orthorhombic Ni2RhP [No. 63]
functional: r²SCAN
unscreened Drude plasma energy: 3.83 eV
minimum unscreened ħω_p over polarizations: 3.38 eV
lowest plasmon energy: 22.49 eV
Q_LSP (−ε′/ε″) at 633 nm: 0.12
total solar absorptance of an opaque surface: 40 %
fraction of daylight transmitted by a 10-nm-thick film: 25 %

Sc8SbAs3Te4 [R-3m]
functional: r²SCAN
number of 5p electrons per tellurium atom in filled states: 4.7
normalized first moment of the occupied Te 5p projected density of states about E_F: -4.02 eV

hexagonal PdCu2Zn6 [No. 189]
functional: r²SCAN
ε_2^inter(0.5 eV): 106
ε_2^inter(0.75 eV): 41
ε_2^inter(1 eV): 34
ε_2^inter(1.25 eV): 16
ε_2^inter(1.5 eV): 14
ε_2^inter(2 eV): 12

CaMg2N2 [P-3m1]
functional: r²SCAN
bulk modulus B_0: 111 GPa

tetragonal Sc4ZrZn [No. 123]
functional: r²SCAN
volume per atom: 22.6 Å³ per atom

CsYMnSe3 [Cmcm]
functional: HSE
theoretical minimum direct band gap: 3.02 eV

tetragonal ordered FeRh2In0.5Ga0.5 [No. 123]
functional: r²SCAN
E_f: -0.46 eV/atom

Ta3O6N [Cm]
functional: r²SCAN
average volume of tantalum atoms by Bader partitioning: 9.5 Å3
average volume of oxygen atoms by Bader partitioning: 15.2 Å3
average volume of nitrogen atoms by Bader partitioning: 14.2 Å3

monoclinic YScAl3Si2 [No. 8]
functional: r²SCAN
average volume of yttrium atoms by Bader partitioning: 15.2 Å3
average volume of scandium atoms by Bader partitioning: 11.9 Å3
average volume of aluminum atoms by Bader partitioning: 15.8 Å3
average volume of silicon atoms by Bader partitioning: 25.7 Å3

rhombohedral Zr2GeTe [No. 160]
functional: r²SCAN
number of 5s electrons per tellurium atom in filled states: 1.7
normalized first moment of the occupied Te 5s projected density of states about E_F: -12.62 eV
number of 5p electrons per tellurium atom in filled states: 4.4
normalized first moment of the occupied Te 5p projected density of states about E_F: -4.32 eV

NaEuCoH6 [F-43m]
functional: r²SCAN
ε_2^inter(0.5 eV): 9.4
ε_2^inter(0.75 eV): 4.3
ε_2^inter(1 eV): 2.1
ε_2^inter(1.25 eV): 1.3
ε_2^inter(1.5 eV): 1.1
ε_2^inter(2 eV): 0.76

Y4Se3 [R-3m]
functional: r2SCAN+rVV10
number of 4d electrons per yttrium atom in filled states: 2.2
number of 4p electrons per selenium atom in filled states: 4.6
normalized first moment of the occupied Se 4p projected density of states about E_F: -5.24 eV